First-principles data

Crystal & System & Method & Remark & Minimum bond length from adsorbed-species chlorine to surface silicon [Å] \\
\hline
adsorbed atomic Cl on Si-terminated NiSi$_{2}$(111) precovered with CH$_{2}$CHCH$_{2}$ at 5.2 × 10¹⁴ cm⁻² & 1.15 nm² cell & rev-vdW-DF2 & the surface itself rearranges; the layer has a lower arrangement that the search missed; the search may have missed a lower arrangement of the layer & 2.17 \\